{"formula": "double perovskite Ba2YNbO6", "case": "biaxial ε∥ = -1%, (111) plane", "xc": "LAK", "remark": "doubtful: the result may have an error that comes from the set-up or the analysis", "hole mass (harmonic mean over directions) [m_e]": 1.510}
{"formula": "spinel ZnIn2O4", "sg": "Fd-3m", "case": "+2% uniaxial strain along [110], other dimensions held", "xc": "DFT-PBEsol", "remark": "doubtful", "hole mass (harmonic mean over directions) [m_e]": 1.562}